metal–ferroelectric–metal stack (Pca2_1 Hf0.5Zr0.5O2 (001) film, TaC (001) electrodes, short-circuited), film thickness 8 cation planes, ordered cation arrangement, misfit strain taken up by rock-salt TaC, sharp interfaces, no domain walls, P measured from cubic fluorite
functional: PBEsol on r2SCAN+rVV10 geometries
remark: the same calculation in HSE06 missed its lab check; the electrode is strained by up to 5.3%
Φn (P pointing away from the interface): 2.53 eV
electron barrier Φe at the interface with positive bound polarization charge: 1.08 eV
hole injection barrier at the electrode from which the polarization points away: 1.53 eV
hole barrier height for polarization directed toward the interface: 2.98 eV

diffusion of the interstitial H along the coincidence interface of B20 CoSi(001) with Ti-terminated TiN(111), matched at 6:15 surface cells, rotated by 0°, TiN strained by 1.5% and -2.4%
functional: DFT (r2SCAN)
remark: this method missed its lab check; an idealized interface; the host has moments that may be an artifact; not relaxed in its magnetic state; r2SCAN probably overstates its magnetism; the interface was relaxed in a higher electronic state
ΔEm ([100]): 0.87 eV
ΔEm ([010]): 0.94 eV
lowest activation energy for migration along the boundary minus that in the bulk: -0.08 eV
migration barrier in the easiest direction minus the bulk's, plus the segregation energy: -1.27 eV

reaction Ru(Me-amd)2* → Ru(CH3NC(CH3)NCH2)(Me-amd)* + H* on Ru(10-15), Me-amd: N,N'-dimethylacetamidinate
functional: harmonic transition-state theory on RPBE//rev-vdW-DF2
remark: the barrier may be far too high, as the path may not begin at the reactant's lowest pose
base-10 logarithm of the forward reaction rate constant in s⁻¹ at 200 °C: 4.4
base-10 logarithm of the forward reaction rate constant in s⁻¹ at 300 °C: 5.8
base-10 logarithm of the forward reaction rate constant in s⁻¹ at 400 °C: 6.9
log10(k_rev/s⁻¹) at 300 °C, per site at unit coverages: 2.5

an N vacancy near the interface of amorphous Al2O3 on amorphous Si3N4, 1.8 Å into the amorphous Si3N4 from interface 2, at a site bonded to 3 Si, Fermi level at the VBM of amorphous Si3N4, against N2 molecules
functional: hybrid DFT (HSE06)
remark: one site in one model; not checked against measurements
formation energy of the defect with charge q = +3: -0.78 eV
formation energy of the defect with charge q = +2: 0.53 eV
formation energy of the defect with charge q = +1: 1.02 eV
formation energy of the defect with charge q = 0: 3.86 eV
formation energy of the defect with charge q = -1: 6.79 eV

reaction CoH(PF3)4(g) + 7/6 (CH3)2NNH2(g) → Co(s) + 4 PF3(g) + HCN(g) + 4/3 CH4(g) + 4/3 NH3(g)
functional: optB88-vdW//rev-vdW-DF2
remark: this method missed its lab check, putting depositions too far uphill
ΔE_elec of reaction: 1.20 eV
reaction free energy at 200 °C with each gas at 1 bar: -3.33 eV
reaction free energy at 300 °C with each gas at 1 bar: -4.19 eV
reaction free energy at 400 °C with each gas at 1 bar: -5.03 eV

SiO2(0001) (α-quartz, 9.7 geminal SiOH/nm²), etch step (*O)2SiF2 + HCl(g) + NH3(g) → (*O)SiClF2 + *OH + NH3(g) (HCl breaking the Si-O back bond, with NH3 as the proton's relay), simulation cell of 1.44 nm²
functional: RPBE//r2SCAN+rVV10
remark: r2SCAN+rVV10 missed its lab check on barriers; a higher saddle may lie on the way; a proton is already shared or passed in the adsorbed state; the saddle covers only a later part of the step
E_act (adsorbed reactants → TS): 2.16 eV

silicon dangling bond back-bonded to three oxygen atoms near the interface of SiO2 with Si(110), 4.3 Å into the amorphous SiO2 from interface 2, total charge 0, reaction: Si• + NH3 → Si-NH2 + H
functional: hybrid DFT (HSE06)
remark: one path at one site in one model; the bonds that change differ from those named; an end point may not be fully relaxed; not checked against measurements
reverse activation energy: 0.38 eV

Ge(111) with one H on each top Ge atom, etch step (*Ge)GeH2F + H(g) → *Ge• + GeH3F(g) (H• breaking the last Ge-Ge back bond), surface area of 1.25 nm² per cell
functional: RPBE//r2SCAN+rVV10
remark: r2SCAN+rVV10 missed its lab check on barriers; semilocal DFT tends to lower or remove radicals' barriers
E(TS) − E(adsorbed state): 0.13 eV
apparent activation barrier relative to the separated reactants: 0.17 eV
ETS − E_products(ads): 1.45 eV
effective barrier including desorption, defined as the largest rise from any state to a later state: 0.17 eV

ZrHfO4 (Pc, monoclinic), Sr_Hf, polar orthorhombic phase, Hf and Zr in alternate (001) planes, charge -1, spin 1/2, about C1 symmetry, nucleus: O with 1 Hf at 2.08 Å, 1 O at 2.08 Å, 1 Zr at 2.10 Å and 1 Sr at 2.34 Å, with the most spin
functional: hybrid DFT (HSE06)
remark: this charge is never the stable one
smallest-magnitude principal value of the ¹⁷O hyperfine tensor: 41.4 MHz
intermediate-magnitude principal value of the ¹⁷O hyperfine tensor: 42.5 MHz
¹⁷O HFC principal value Aii (greatest in magnitude): -248 MHz
core-polarisation term of the isotropic ¹⁷O HFCC: 83.0 MHz

interstitial In near the interface in model 2 of a-SiO2 on a-InGaZnO4, 0.6 Å into the amorphous SiO2 from interface 1, bonded to 6 O at charge +3, bonded to 6 O at charge +1, Fermi level at the VBM of amorphous InGaZnO4, against tetragonal In
functional: hybrid DFT (HSE06)
remark: one site in one model; a hybrid's energy for a metal is a doubtful reference; not checked against measurements
formation energy of the defect with charge q = +2: -3.97 eV
formation energy of the defect with charge q = +1: -2.24 eV

Si (Fd-3m, cubic), V interstitial at the Lomer dislocation, Burgers vector 1/2⟨110⟩, line along ⟨110⟩, glide plane (001), core structure: 5/7 ring, one defect per 15.4 Å of line
functional: HSE06 on r2SCAN geometries
remark: not checked against measurements; the crystal between the cell's cores is strongly sheared
most stable charge state at the dislocation core with the Fermi level at mid-gap: 0.00 e
equilibrium charge state q in the bulk for EF = E_VBM + Eg/2: 1 e
core-site defect level (+2/0) above bulk Ev: 0.51 eV
charge transition level ε(+2/+1) in the bulk, relative to the VBM: 0.44 eV
charge transition level ε(+1/0) in the bulk, relative to the VBM: 1.00 eV

V_Si near the Al2O3/Si(001) interface, 0.2 Å into the Si from interface 1, the upper (001) face of Si against Al2O3, at a site bonded to 2 O + 2 Si
functional: HISS
remark: one site in one model; one charge is only metastable; includes a wider rearrangement of the stack; the carrier is trapped on other atoms nearby; its rebonding leaves an atom further out short of a bond; the same calculation in HSE06 missed its lab check
Et − Ev (0/-2), Si: 1.89 eV

zinc-blende GaAs, substitutional vanadium impurity at the gallium site, lowest-energy structure taken separately for each charge
functional: DD-r2SCAN
acceptor ionization energy (0/1−): 1.27 eV
pressure coefficient of the (0/-1) charge transition level with respect to the valence band edge: 15 meV/GPa
shift per unit pressure of the (0/-1) trap depth measured from the conduction band edge, EC − ET: 99 meV/GPa

bilayer of PtSSe (S-Pt-Se from the bottom) in AbC CaB stacking, stacking sequence read from the bottom up, capital letters denote anions
functional: DFT (LDA)
remark: not checked against measurements
interlayer sliding energy measured from the AbC AbC registry: 175.56 meV per unit cell
spacing of the atomic planes bounding the van der Waals gap: 3.590 angstrom
electrostatic potential step Δφ across the slab (vacuum above minus below): 1234.2 mV

vacant Si site near the interface between a pseudomorphic Si0.5Ge0.5 layer and its Si(001) substrate, 2.0 Å into the Si from interface 1, Si coordination 4
functional: hybrid DFT (HSE06)
remark: one site in one model; one charge is only metastable; a nearby site is lower; a lower state of another sort isn't counted; this method missed its lab check
vertical trap level above EV of Si0.5Ge0.5, charge state +2 → +1: -0.29 eV
reorganisation energy released in charge state +1 after vertical charge transition from +2: 0.12 eV
configuration-coordinate difference ΔQ between the +2 and +1 charge states: 5.0 amu^½ Å

clean C54-TiSi2(001), N atom (bonded to H, C and Si, and to Si of the surface) of intact adsorbed SiH2(NHtBu)2, adsorbed at an areal density of 0.64/nm²
functional: r2SCAN+rVV10
remark: the thin slab distorts; the surface is metastable, as it has a lower form; at best metastable, as a reacted form is lower
interatomic distance between bonded N and H atoms: 1.02 angstrom
interatomic distance between bonded N and C atoms: 1.50 angstrom
interatomic distance between bonded N and Si atoms: 1.84 angstrom
adsorbate–surface N–Si bond length: 2.05 angstrom
Δz above the uppermost heavy atom of the adsorbate-free surface: 2.2 angstrom

gallium zinc oxide (amorphous, 1 Ga per 2 Zn), Zn atom (bonded to 4 O; 3.85 Å from the defect) at an O vacancy holding one H (charge +1; as H on metal; the missing O was bonded to 1 Ga and 2 Zn; nearest metals Ga at 1.8 Å, Zn at 1.9 Å, Zn at 2.6 Å, Zn at 3.4 Å and Ga at 3.4 Å)
functional: HSE06 on r2SCAN geometries
remark: such values missed their lab check; a learned potential made the glass
C_Q(⁶⁷Zn): 22.8 MHz

sapphire (Al2O3), C_O, total magnetic moment 0 μB for q = +6 and 1 μB for q = +5, metastable configuration at q = +5
functional: HISS
remark: it has rearranged away from the named sites; one charge is never the lowest (negative U); the same atoms are lower as another defect; an unsure charge correction; such barriers missed their lab check, and real ones can be far lower
Marcus barrier for conduction-band electron capture by the +6 charge state: 2.17 eV
classical barrier for hole capture at charge state +5 (configuration-coordinate diagram): 0.33 eV
Marcus-theory energy barrier to hole capture, initial charge +5: 0.25 eV

bare GaN(10-10), reaction AlMe3 → AlMe2* + Me* (dissociative adsorption), in-plane supercell area of 0.99 nm²
functional: r2SCAN+rVV10
remark: not checked against measurements
adsorption energy prior to reaction (negative values indicate binding): -2.17 eV
reaction energy relative to the separated reactants: -2.92 eV
ΔE from the isolated reactants to the product at the lowest-energy site found: -3.24 eV

β-Si3N4(0001) with 6.0 NH2 and 6.0 NH per nm², reaction N-H* + HfBr4 → N-HfBr3* + HBr (first ligand exchange), 1.50 nm² cell
functional: r2SCAN+rVV10
remark: not checked against measurements
adsorption energy prior to reaction, negative for binding: -1.23 eV

GaAlAs2 (P-4m2) with Se on 1.56% of the As sites (3.4×10²⁰ cm⁻³), ordered alloy, periodic array of neutral dopants, at the undoped r2SCAN lattice, no spin-orbit coupling
functional: DFT (r2SCAN)
remark: the same calculation in HSE06 missed its lab check; the sampled k-points may miss some valleys
EF − EV: 1.787 eV
absorption-edge blueshift: 0.294 eV
electron optical mass: 0.278 m_e
Drude plasma frequency: 1.30 eV

parallel bilayer of H-WTe2 on SnS2 in AbC AbA stacking, bottom-up stacking notation, uppercase anions, strained into a commensurate 1×1 cell
functional: optB86b-vdW
remark: not checked against measurements; rough, as the gap is nearly or fully closed
Ev vs. top-surface vacuum level: -4.928 eV
CBM vs. vacuum (top surface): -4.903 eV

gaseous Sc(Me-amd)3, 10 Pa in 100 Pa of N2, Me-amd: N,N'-dimethylacetamidinate
functional: unimolecular rate theory on ωB97M(2)//PBE0-D3(BJ)
remark: the same calculation in ωB97M-V missed its lab check on main-group rates
log10 of an upper bound on the summed rates of all one-step unimolecular decomposition channels in s⁻¹ at 100 °C: -20.5
log10 of an upper bound on the summed rates of all one-step unimolecular decomposition channels in s⁻¹ at 200 °C: -12.3
log10 of an upper bound on the summed rates of all one-step unimolecular decomposition channels in s⁻¹ at 300 °C: -6.8
log10 of an upper bound on the summed rates of all one-step unimolecular decomposition channels in s⁻¹ at 400 °C: -3.0

the gas-phase reaction RuCp2 + Si(OCH3)(OSiH3)3 → Ru(CH3O)Cp + Si(OSiH3)3(cyclo[CHCHCHCHCH]), second reactant: a molecular model of a methoxy group; surface modeled: silica
functional: r2SCAN-D4//ωB97X-D3(BJ)
remark: not checked against measurements; another of the model's groups binds in the highest saddle, which may lie too low; a lower saddle may exist
ΔHTS (298 K, singlet, step 2 of 2, vs. separated reactants): 282.9 kJ/mol

gaseous Co(CF3)(CO)4, name: tetracarbonyl(trifluoromethyl)cobalt
functional: binary-encounter-Bethe (BEB) theory on Hartree-Fock orbitals with an ωB97M-V threshold
remark: not checked against measurements; its ionization threshold is unsure
Maxwellian electron-impact ionization rate coefficient at Te = 2 eV: 2e-16 m³/s
Maxwellian electron-impact ionization rate coefficient at Te = 3 eV: 1.5e-15 m³/s
Maxwellian electron-impact ionization rate coefficient at Te = 5 eV: 1.1e-14 m³/s
Maxwellian electron-impact ionization rate coefficient at Te = 10 eV: 7.2e-14 m³/s

zircon (ZrSiO4), Y_Zr, charge 0, spin 1/2, about C1 symmetry, nucleus: Si with 4 O at 1.60 to 1.66 Å, 1.66 Å from the atom with the most spin
functional: hybrid DFT (HSE06)
remark: the defect's images may have set the spin's place; the isotropic part lacks core polarization
²⁹Si HFC Axx (principal value of smallest magnitude): 21.9 MHz
²⁹Si hyperfine parameter A2 (principal values ordered by magnitude): 24.0 MHz
²⁹Si HF tensor principal value Aii (largest in magnitude): 24.9 MHz

VC (Fm-3m, cubic), diffusion of interstitial oxygen, in its equilibrium configuration O kicks out a host C atom and occupies its site
functional: r2SCAN+rVV10 + harmonic transition-state theory on rescaled r2SCAN geometries and vibrations
remark: not checked against measurements; run without spin, though r2SCAN would give the crystal moments; a lower path may have been missed; most of the impurity would be trapped at vacancies, so a measured diffusivity would be lower
log10 of the diffusion coefficient in m²/s at 100 °C: -60.3
log10 of the diffusion coefficient in m²/s at 400 °C: -36.7
log10 of the diffusion coefficient in m²/s at 800 °C: -25.7
Arrhenius activation energy Ea of diffusion at 400 °C: 3.92 eV
log₁₀[D₀/(m² s⁻¹)] at 400 °C: -7.4

monoclinic ZrO2 (P21/c), Tc on Zr's site, charge +1, spin 1, about C1 symmetry, nucleus: O with 1 Tc at 2.00 Å and 2 Zr at 2.10 to 2.11 Å, 2.0 Å from the atom with the most spin
functional: hybrid DFT (HSE06)
¹⁷O isotropic hyperfine coupling constant: -2.46 MHz
¹⁷O dipolar hyperfine coupling T (A∥ = a_iso + 2T): -2.88 MHz
nuclear quadrupole coupling constant of ¹⁷O: -4.15 MHz
η_EFG: 0.40
net unpaired spin inside the atomic Voronoi polyhedron: 0.035 electrons
s-orbital spin population in the atom's PAW sphere: 0.001 electrons

aqueous cleavage of the Si-H bond of Si(OSiH3)2(SiH3)-H (a cluster model of silicon's native oxide) by acid hydrolysis with H3O⁺, with 3 extra water molecules treated explicitly, 1 mol L⁻¹ etchant, direct pathway involving no adduct
functional: ωB97M-V/C-PCM//B3LYP-D4
remark: this method missed its lab check; the change with temperature is unreliable; probably too high, as the hydronium must stay beside the bond
base-10 logarithm of the per-bond Eyring rate in s⁻¹ at 80 °C and an etchant concentration of 1 mol L⁻¹: -7.6
base-10 logarithm of the per-bond Eyring rate in s⁻¹ at 160 °C and an etchant concentration of 1 mol L⁻¹: -5.6

4H-SiC, (Sc_Si–Si_C) defect complex, 4H polytype, charge 0, spin 1/2, on the quasi-cubic site of C and the quasi-cubic site of Si, about C3v symmetry, nucleus: C with 4 Si at 1.87 to 1.90 Å, 3.22 Å from the atom with the most spin, mean of 3 alike
functional: DD-PBE0 on HSE06 geometries
A_iso(¹³C): 11.7 MHz
¹³C anisotropic hyperfine parameter b (A∥ = a + 2b): 3.47 MHz
net unpaired spin inside the atomic Voronoi polyhedron: 0.033 electrons

Al(111) clean surface, reaction SiH2Cl2 → SiH2Cl* + Cl* (dissociative adsorption), A = 1.10 nm² per surface cell
functional: transition-state theory on RPBE//r2SCAN+rVV10
remark: r2SCAN+rVV10 missed its lab check on barriers; a higher saddle may lie on the way; a lower path may exist
log10 of the gas-surface reaction rate in s⁻¹ per free site at a reactant gas pressure of 1 Torr and 100 °C: -11.5
log10 of the gas-surface reaction rate in s⁻¹ per free site at a reactant gas pressure of 1 Torr and 200 °C: -8.7
log10 of the gas-surface reaction rate in s⁻¹ per free site at a reactant gas pressure of 1 Torr and 300 °C: -6.8
log10 of the gas-surface reaction rate in s⁻¹ per free site at a reactant gas pressure of 1 Torr and 400 °C: -5.5

wurtzite AlN (P63mc, hexagonal), (Hf_Al–Mg_Al) defect complex, charge -1, spin 1/2, about Cs symmetry, nucleus: Al with 4 N at 1.87 to 1.90 Å, 5.27 Å from the atom with the most spin
functional: hybrid DFT (HSE06)
quadrupole coupling constant CQ(²⁷Al): 2.20 MHz
η_EFG: 0.29
net unpaired spin inside the atomic Voronoi polyhedron: 0.009 electrons
s-orbital spin population in the atom's PAW sphere: 0.002 electrons
atomic p spin population ρp (PAW sphere): 0.002 electrons
integrated d spin density inside the atomic PAW sphere: 0.001 electrons